Compound	Symmetry	Theory	Bulk elastic modulus [GPa]
orthorhombic Cu₂MgSnSe₄ (copper magnesium tin selenide)	Pmn2₁	r2SCAN	59
collinsite (Ca₂Mg(PO₄)₂·2H₂O)	-	r2SCAN	88
monoclinic Cu₆Pt₂Mn	C2/m	r2SCAN	175
monoclinic Sn₂P₂Se₆ (tin selenohypodiphosphate)	Pc	r2SCAN+rVV10	22
orthorhombic Pt₄HfScSi₂	Amm2	r2SCAN	206
tetragonal Cr₄YC₄	I4/m	r2SCAN	200
BaCa2CoF8	P2/m	r2SCAN+U	78
monoclinic Sr₂NiSe₂O₆Cl₂	P2₁/c	r2SCAN+U	60
La3Ni2Ir7	R-3m	r2SCAN	196
trigonal RhCo₂La₆	P-31m	r2SCAN+rVV10	21
monoclinic CrNiTe₄	C2/m	r2SCAN+rVV10	40
monoclinic In₂MnF₈	C2/m	r2SCAN+U	83
Ta5B2P	I4/mcm	r2SCAN	267
TbCoGe	Pnma	r2SCAN	75
cubic Ga₄Co₄Y₃	I-43m	r2SCAN	91
hexagonal Ir₃Mn	P6₃/mmc	r2SCAN	281
tetragonal CoCs₃Cl₅	I4/mcm	r2SCAN+U+rVV10	16
monoclinic Ni₂FeCa₄C₅	C2/m	r2SCAN	81
monoclinic V₂MnSe₄	C2/m	r2SCAN	65
monoclinic RhSi₃P₃	P2₁	r2SCAN	132
rhombohedral Ga₄CdAs₄Se	R3m	r2SCAN	67
Hg2SnSiP4	I-4	r2SCAN	74
trigonal TaTi₂Se₆	P-31m	r2SCAN+rVV10	40
tetragonal Cu₃Rb₄Cl₁₀	I4/mmm	r2SCAN+rVV10	36